First-principles data

At the r2SCAN level, the (100) surface of high-pressure O$_3$U (film thickness 13.0 Å) shows a surface formation energy of 0.75 J m⁻².

According to PBEsol, HfTa2MoC4 (C2/m) has a volume per atom of 11.0 Å^3/atom.

At the r2SCAN level, SnHgS2 (P-3m1) shows an average electron effective mass of 0.33 m₀.

At the r2SCAN level, Cd$_3$S$_3$SeZn (No. 8) shows a formation energy of -0.82 eV per atom.